Simulation summary

r²SCAN+rVV10 gives Ni2N3O3F7 (space group P1, triclinic) a magnetization M of 0.00 μ_B/atom.
DFT (r2SCAN) gives Sr5As2S2 (space group R-3m, rhombohedral) a magnetization M of 0.00 μ_B/atom.
DFT (r2SCAN) predicts that MnBe (space group Pm-3m, cubic) has a magnetization M of 1.39 μ_B/atom.
DFT (r2SCAN) gives MnFe5B3 (space group Amm2) a magnetization M of 1.57 μ_B/atom.
r²SCAN+rVV10 gives ZnSn2Sb2 (space group C2/m, monoclinic) a magnetization M of 0.00 μ_B/atom.
DFT (r2SCAN) gives CuIn3O6 (space group Ia-3, cubic) a magnetization M of 0.00 μ_B/atom.
r²SCAN+rVV10 predicts that Cu2NiWS5 (space group P2_1/m, monoclinic) has a magnetization M of 0.00 μ_B/atom.
r²SCAN+U predicts that CuB2O4 (space group I-4) has a magnetization M of 0.00 μ_B/atom.